Σ3 (112) symmetric tilt grain boundary about the [1-10] axis in CsCl-type NiAl, with S substituting for Al, solute coverage 4.98 atoms/nm² by r2SCAN (remark: the solute changed the boundary's structure) → nearest-neighbour S–Ni spacing (minimum) 2.12 Å, nearest-neighbour S–Al spacing (minimum) 2.45 Å, Q_Bader of solute S -1.03 e, normal expansion relative to the clean grain boundary 0.09 Å